{"formula": "Ni₃Te₂ (nickel telluride)", "sg": "R32, no. 155", "xc": "r²SCAN", "Re ε_r at 633 nm wavelength": -6.3, "optical dielectric constant (imaginary part, 633 nm)": 16}
{"formula": "Ag₂Te₂Se₃", "sg": "P1̄, no. 2", "xc": "r²SCAN+rVV10", "Re ε_r at 633 nm wavelength": -8.8, "optical dielectric constant (imaginary part, 633 nm)": 26}
{"formula": "Ba₂Mg₄AgIn₃ intermetallic", "sg": "P4̄m2, no. 115", "xc": "r²SCAN", "Re ε_r at 633 nm wavelength": -4.9, "optical dielectric constant (imaginary part, 633 nm)": 11}
{"formula": "LaTaSe₃ (lanthanum tantalum selenide)", "sg": "C2/m, no. 12", "xc": "r²SCAN", "Re ε_r at 633 nm wavelength": 10, "optical dielectric constant (imaginary part, 633 nm)": 3.7}